## clean (111) surface of iridium, O atom (bonded to C and Ti) of intact adsorbed Ti(OiPr)4, coverage 0.63 per nm²
r2SCAN on r2SCAN+rVV10 geometries results
Q_Bader of O (ground state): -1.14 e

## interstitial sulfur impurity just beneath the (110) face of rhodium, 1.6 S atoms/nm², most stable site 2.15 to 4.3 Å deep
r2SCAN+rVV10 on rescaled rev-vdW-DF2 geometries results
remark: the same calculation in rev-vdW-DF2 missed its lab check on pure metals; metastable, as a structure with a displaced host atom lies lower
S incorporation energy referenced to gaseous H₂S minus H₂ (negative means exothermic): 2.14 eV
E_rel with respect to S_ads: 4.68 eV

## [Mg(C₄H₅O₆)(H₂O)₅]⁺ cation in water, octahedral, singlet, ligand bound by 1 carboxyl O, protonated at alcohol O ×2 and carboxyl O; ligand, in any protonation state: L-tartrate
B3LYP-D4/C-PCM with 12 explicit outer waters results
average bond distance between Mg and the carboxyl O of the ligand: 2.075 Å
average Mg–OH₂ bond length: 2.112 Å
n_HB donated to outer-shell waters: 9
number of H-bonds accepted by the solute from the outer waters: 7

## hydroxylated wurtzite ZnO(0001) (5.6 bridging OH nm⁻²), reaction OH* + H2O2 → OOH* + H2O (surface group's replacement), 1.08 nm² cell
rev-vdW-DF2//r2SCAN+rVV10 results
remark: not checked against measurements; the polar slab has an unscreened field; the product isn't quite the equation's
ΔE_rxn from the separated reactants to the separated products: -0.68 eV
reaction energy from separated reactants to adsorbed products, before desorption: -1.52 eV
ΔE_des of the gaseous product: 0.85 eV

## Li at the Σ5 (310)[001] symmetric tilt grain boundary in bcc Mo, one solute atom per 0.78 nm²
DFT (PBEsol) results
remark: only its sign in r2SCAN was checked against measurements
ΔW_sep per solute atom (Rice-Wang), solute at the most stable site of either fracture surface, negative for embrittlement: -1.94 eV

## melt-quenched amorphous InGaZnO₄ (quench rate 270 K/ps), O atom (neighbours Zn at 1.89 Å (which has 4 O), Zn at 1.90 Å (4 O), Zn at 1.99 Å (4 O), Zn at 2.10 Å (5 O)), defect-free, quenched sample 6, 1 eV broadening, energy scale calibrated to ZnO's measured peak
r2SCAN with half a core hole results
remark: not checked against measurements; a learned potential made the glass
peak absorption cross section at the oxygen K edge (1st peak out of 4): 0.79 Mb
oxygen K-edge photoabsorption cross section at peak 2 of 4: 1.09 Mb
absolute height of the 3rd of 4 oxygen K-edge absorption peaks: 1.13 Mb
σ_abs at the 4th of 4 O K-edge maxima: 0.62 Mb

## one Si atom on free-standing graphene with a six-atom hole (one ring) whose 6 rim atoms each carry one F
rev-vdW-DF2 on r2SCAN+rVV10 geometries results
remark: r2SCAN+rVV10 missed the one such barrier measured; a trap on the path costs more to leave; leaving the opening costs more; partly strain, at r2SCAN+rVV10's lattice constant
energy barrier for passing through the sheet from the landing site: 0.39 eV

## hydroxyl-terminated bixbyite In₂O₃(111) with 3.4 bridging OH groups per square nanometer, C atom (in C2H3O2; bonded to 2 O and C) of the adsorbed product of the step OH* + AcOH → OAc* + H2O, coverage 0.56 per nm²
HSE06 ΔSCF on r2SCAN+rVV10 geometries results
remark: not checked against measurements; the product may have lower forms; less sure, as electrons probably drifted into a level that the hole pulls down
C 1s core-electron binding energy shift (ΔCEBE) relative to C bound to 2 O and C in an isolated AcOH molecule: -2.20 eV

## Ti substituting for Al at the Σ5 (310)[001] symmetric tilt grain boundary in θ-CuAl2, 1.1 solute atoms per nm²
DFT (PBEsol) results
remark: not checked against measurements; may include another fault beside the boundary
lowest segregation energy relative to the same kind of site in bulk CuAl₂ (negative if bound): -0.44 eV

## monoclinic HfO₂, calcium-copper pair (Ca_Hf–Cuᵢ), charge -1
r2SCAN meta-GGA results
remark: such values missed their lab check
initial-state O 1s core-level shift ΔE_B with respect to the perfect crystal for the atom at 1.6 Å from the defect centre: 0.06 eV
initial-state O 1s core-level shift ΔE_B with respect to the perfect crystal for the atom at 1.7 Å from the defect centre: -0.23 eV
initial-state O 1s core-level shift ΔE_B with respect to the perfect crystal for the atom at 2.5 Å from the defect centre: -0.65 eV
initial-state O 1s core-level shift ΔE_B with respect to the perfect crystal for the atom at 2.7 Å from the defect centre: -0.64 eV
initial-state O 1s core-level shift ΔE_B with respect to the perfect crystal for the atom at 2.9 Å from the defect centre: -0.60 eV
O 1s binding-energy shift from the defect-free crystal in the initial-state approximation (average of 2 atoms 3.0 Å from the defect center): -0.03 eV

## cubic InP in F4̄3m, #216, indium-site cerium (Ce_In), in the growth that favours it most, with chemical potentials relative to the elements of -2.79 eV for Ce and 0 eV for In
r2SCAN+rVV10 with HSE06 band edges results
remark: not checked against measurements
formation energy (charge +1, Fermi level at VBM): 1.82 eV
formation energy (charge 0, Fermi level at VBM): 2.08 eV
formation energy (charge -1, Fermi level at VBM): 4.38 eV
energy of defect formation with the Fermi level at the gap centre: 2.08 eV

## intermediate formed in water when H₂O₂ oxidises the Si-Si bond of Si(OH)₃-SiH₂F (cluster model of Si), 3 further explicit waters, etchant at 1 mol/L, multistep oxidation; at this point: with the bond whole
ωB97M-V/SMD//B3LYP-D4 results
Wiberg bond index of the Si–Si bond to the leaving group: 0.87
IAO-derived charge of the silicon center: 1.47 e
partial charge on the leaving silicon from intrinsic atomic orbital analysis: 0.84 e

## bare NiSi (010) substrate (Pnma axes, b < a, c), N atom (bonded to 2 C and Hf, and to Si of the surface; one of 2 alike) of intact adsorbed Hf(NMe2)4, coverage 0.44 per nm²
PBEsol ΔSCF on r2SCAN+rVV10 geometries results
remark: its lab check passed, but had no case like this; the thin slab distorts; the surface is metastable, as it has a lower form; partly dissociated, with a bond stretched by over 18%
N 1s core-level binding energy relative to E_F (calibrated against one experimental peak): 399.19 eV

## amorphous As2Se3, one Ar atom, at one cell's lowest site, centred 3.25 Å from the nearest atom of the undisturbed glass, closest contact Ar to Se 3.57 Å
r2SCAN on r2SCAN+rVV10 geometries results
remark: not checked against measurements; a learned potential made the glass
dissolution energy (referenced to the free gas, negative if favorable): 0.05 eV

## amorphous Ga-Zn oxide (Ga:Zn = 2:1), Ga atom (neighbours O at 1.89, 1.89, 1.99, 2.04 and 2.06 Å; nearest metal Ga at 2.82 Å; 2.1 Å from the defect) at an O vacancy with one H 3.0 Å away (charge 0; as H on metal; the missing O was bonded to 2 Ga and 2 Zn; the metals nearest to the vacant site are Ga at 1.9 Å, Zn at 2.1 Å, Ga at 2.1 Å, Zn at 3.2 Å and Ga at 3.2 Å)
HSE06 on r2SCAN geometries results
remark: not checked against measurements; a learned potential made the glass; this method's Ga and In couplings were 30 to 70% too small in two measured radicals; the isotropic part lacks core polarization; this form is never the stable one in HSE06
a_iso for ⁶⁹Ga: 60.1 MHz
⁶⁹Ga principal HFCC (smallest in magnitude): 55.3 MHz
⁶⁹Ga HFC tensor principal value of intermediate magnitude: 56.0 MHz
⁶⁹Ga hyperfine tensor eigenvalue of greatest magnitude: 68.9 MHz

## amorphous In-Ga oxide (In:Ga = 1:5), mean spectrum of 8 random O atoms, defect-free, quenched sample 8, 1 eV broadening, energy scale calibrated to ZnO's measured peak
LAK with a full core hole on r2SCAN geometries results
remark: such values missed their lab check; a learned potential made the glass
O K-edge absorption threshold (taken at a cross-section of 0.25 Mb): 532.57 eV
O K-edge absorption centroid position in the 528–548 eV window: 538.80 eV
photon energy at the only peak of the oxygen K-edge X-ray absorption spectrum: 534.6 eV

## the gas-phase oxidative addition Cu(acac) + NH3 → CuH(acac)(NH2), acac: acetylacetonate
PBE0-D3(BJ) on a saddle from the learned potential OrbMol-v2 results
remark: not checked against measurements; DFT didn't confirm this saddle
E_el(TS) − ΣE_el(isolated reactants) for the singlet path: 78.6 kJ/mol

## gas-phase reaction GeH₄ + PH₃ → GeH₃PH₂ + H₂
CCSD(T)//ωB97X-D3(BJ) results
remark: the same calculation in ωB97M-V missed its lab check on activation energies; its basis overbinds saddles with such heavy atoms, so the barrier is probably too low
enthalpy of activation at 298 K (singlet pathway, from separated reactants): 260.3 kJ/mol

## gas-phase reaction [Cd(OMe)2]2 → 2 Cd(OMe)2
a collision-limit estimate on ωB97M(2)//PBE0-D3(BJ) results
remark: not checked against measurements
log10 k_∞ (s⁻¹), upper bound, 200 °C: 1.3

## F-43m AlAs containing 3.4×10²⁰ cm⁻³ of S_As defects (1.56% of As sites), periodic array of neutral dopants, at the undoped r2SCAN lattice
r2SCAN meta-GGA results
remark: the same calculation in HSE06 missed its lab check
relative change in optical effective mass due to spin-orbit coupling for the undoped host with rigid bands at the same electron density: 0.0 %

## amorphous SiO₂ surface with 4.1 OH groups per nm², band of the Hf-Cl stretch of Cl bonded to Hf (one mode per cell) at the reacting site before the step (O)2HfCl2* + H2O → (O)2HfCl(OH)* + HCl (earlier: HfCl4 binds at O-H and loses Cl as HCl, then the grafted group loses Cl as HCl to another O-H), 1.5 nm² cell
DFT (PBEsol) results
remark: one small patch, and a learned potential made the glass
⟨d⟩ of the stretching bonds: 2.305 Å

## interstitial Ir in OSG (SiCOH) (a quarter of bridging linkages CH₂), charge +1, mean over cells
r2SCAN meta-GGA results
remark: not checked against measurements; the glass is a bond-switching model; a saddle is unconfirmed; a lower path may be missing
migration energy barrier to a distance of 10 Å, referenced to the lowest site: 4.07 eV

## one adsorbed Ni atom on a (111)-oriented Al substrate compressed by 1.5% along both in-plane directions
transition-state theory on PBEsol with r2SCAN+rVV10's prefactor results
remark: not checked against measurements; the prefactor is assumed, and may be tenfold off
adatom-surface atom exchange rate per path at 25 °C: 14000 s⁻¹
adatom-surface atom exchange rate per path at 100 °C: 650000 s⁻¹
adatom-surface atom exchange rate per path at 250 °C: 5.2e+07 s⁻¹
adatom-surface atom exchange rate per path at 400 °C: 5.9e+08 s⁻¹

## near-interface oxygen vacancy in a-La₂O₃/a-SiO₂, 6.1 Å into the amorphous La2O3 from interface 1, at a site bonded to 4 La
r2SCAN meta-GGA results
remark: one site in one model; a lower electronic state wasn't relaxed; a nearby site is lower; a lower state of another sort isn't counted; includes a wider rearrangement of the stack; not converged with the cell's size; a lower structure may be missing; the same calculation in HSE06 missed its lab check
effective U for charge state +1: 0.63 eV

## reaction Ru(dmpd)2* → Ru(CH3C(CH)CHC(CH2)CH3)(dmpd)* + H* on Ru(10-15) precovered with 1.2 dmpd per nm², 1.69 nm² cell, dmpd: 2,4-dimethylpentadienyl
harmonic transition-state theory on optB88-vdW//rev-vdW-DF2 results
remark: the same calculation in rev-vdW-DF2 missed its lab check on clean surfaces' barriers; an adsorbed state may be short-lived; may be too fast, as any rise to the separated fragments isn't counted
log₁₀ of the forward rate constant k_f (s⁻¹) at 200 °C: 10.2
log₁₀ of the forward rate constant k_f (s⁻¹) at 300 °C: 10.7
log₁₀ of the forward rate constant k_f (s⁻¹) at 400 °C: 11.1

## amorphous In-Ga-Zn oxide (In:Ga:Zn = 4:1:1), In atom (with a share of the trapped electrons; neighbours O at 2.09, 2.10, 2.21 and 2.29 Å; nearest metal In at 2.97 Å; 1.62 Å from the defect) at an O vacancy (charge 0; the missing O was bonded to 4 In; nearest metals In at 1.6 Å, In at 1.9 Å, In at 2.0 Å, In at 2.7 Å and In at 3.6 Å)
r2SCAN ΔSCF results
remark: not checked against measurements; a learned potential made the glass
ΔBE(In 3d) relative to the In mean in the defect-free film: -0.18 eV

## the reaction Ni(CH2CHCH2)* → Ni(CH2CHCH)* + H* on Al-terminated Ni2Al3(10-11)
harmonic transition-state theory on optB88-vdW//rev-vdW-DF2 results
remark: the same calculation in rev-vdW-DF2 missed its lab check on barriers
log₁₀ of the forward rate constant k_f (s⁻¹) at 200 °C: 3.3
log₁₀ of the forward rate constant k_f (s⁻¹) at 300 °C: 4.9
log₁₀ of the forward rate constant k_f (s⁻¹) at 400 °C: 6.0
300 °C reverse rate constant per site at unit coverages, log10(k/s⁻¹): 3.6

## amorphous GeO2, one triplet O2 molecule, at one cell's lowest site, centred 2.76 Å from the nearest atom of the undisturbed glass, closest contact O to O 2.87 Å
r2SCAN on r2SCAN+rVV10 geometries results
remark: not checked against measurements; a learned potential made the glass; the search can miss sites where the gas takes an electron or reacts
dissolution energy (referenced to the free gas, negative if favorable): -0.06 eV

## single SnTe sheet adopting the SnS crystal structure, at +2% strain along the zigzag axis with the other axis held, relaxed from a polar start
DFT (PBEsol) results
remark: not checked against measurements; it has no polar well
in-plane lattice constant along armchair: 4.473 Å
zigzag lattice parameter a_zz: 4.563 Å
vertical distance between the topmost and bottommost atoms: 3.12 Å
cation off-centering along the armchair direction: 0.000 Å
2D normal stress along the armchair axis (tension positive, compression negative): 0.50 N/m
2D stress in the zigzag direction (tensile positive): 0.92 N/m

## hydroxylated α-Al₂O₃ (0001) with a bridging OH density of 15.3 nm⁻², reaction O-H* + (O)2Ta(NMe2)3* → (O)3Ta(NMe2)2* + HNMe2 (later ligand exchange; following O-H* + Ta(NMe2)5 → O-Ta(NMe2)4* + HNMe2 and then O-H* + O-Ta(NMe2)4* → (O)2Ta(NMe2)3* + HNMe2; the grafted Ta is bonded to two O and one OH of the surface), 1.37 nm² cell
r2SCAN+rVV10 results
ΔZPE‡: -0.08 eV
zero-point energy correction to ΔE, products separated: -0.05 eV

## Al₂O₃ film on a cation-terminated (001) In₀.₅Ga₀.₅As substrate, Al atom (bonded to 4 O at 1.75 to 1.79 Å; 1.9 Å from the defect's centre; 3.3 Å into the amorphous Al2O3 from the interface) at an O vacancy (charge 0; 1.7 Å into the amorphous Al2O3 from the interface) in a stack
HSE06 hybrid DFT results
remark: one small model of the interface; the alloy is an ordered stand-in; includes a wider rearrangement of the stack; its carriers may lie in a trap of the stack's own
IAO atomic charge of aluminum in the electronic ground state: 1.33 e

## MgO in Fm-3m, vacancy of Mg, net spin 3 μB at charge +1 and 2 μB at charge 0
HISS results
remark: this method missed its lab check
transition level ε(+/0) measured from the VBM: 0.81 eV
transition level ε(+/0) measured down from the CBM: 7.00 eV